When ordered Sc0.5Al0.5N in R-3m (under biaxial strain of +2% in the (11-20) plane) is calculated with PET-OMat-S (machine-learned potential), the E_strain is 11.79 meV atom⁻¹ and the ⟨σ∥⟩ (tension positive) is 9.323 GPa. We ran optB88-vdW on Nb1 S7 Se1 W3 in P3m1 (under uniaxial strain of +1.6% in the [11-20] direction) and found that its computed energy band gap is 0.00 eV. When C1 Hf1 Mo1 Si1 in R3m is calculated with SevenNet-l3i5 (machine-learned potential), the V/N is 14.4 Å³/atom. When Co1 Ni1 Si2 in P21 is calculated with GGA-PBE (remark: doubtful: it includes the strain energy of another functional's geometry), the E_form is -0.45 eV/atom. We ran r2SCAN meta-GGA on Ba1 Ca1 Hf2 O6 in P4/mmm (at a pressure of 6 GPa) and found that its computed energy band gap is 4.30 eV. We ran HSEsol on Pb6 S2 Se1 Te3 in P31m (constrained to the Hg6SeS2Te3 lattice) and found that its computed energy band gap is 0.00 eV. We ran PET-OMAD-S+D3(BJ) (machine-learned potential) on a freestanding sheet of Pt1 Se2 (+4% in-plane uniaxial strain perpendicular to the shortest lattice vector, other dimensions fixed) and found that its E_strain is 10.86 meV atom⁻¹ and its uniaxial stress as force per unit width (positive for tension) is 2.260 N/m. We ran r²SCAN+D3(BJ) on S5 Sn2 Te3 W2 in P3m1 (under biaxial strain of +1% in the (0001) plane) and found that its density of states within about 0.4 eV of the Fermi energy is 0.222 states/eV per atom, its E_strain is 2.710 meV atom⁻¹ and its ⟨σ∥⟩ (tension positive) is 1.884 GPa.